First-principles data

Task: estimate the PBEsol + spin-orbit coupling result for Rh3Te8 (space group No. 148).
Answer: phonon energy at which the cumulative resistivity at 77 K reaches 50% of its total 10 meV